## Ti4Rh5Al in P4/mmm
r2SCAN+SOC results
density of states within about 0.2 eV of the Fermi level: 0.893 states/eV per atom

## SrBa2PbTe4 in P2/m
DFT-r2SCAN results
volume: 40.1 Å³ per atom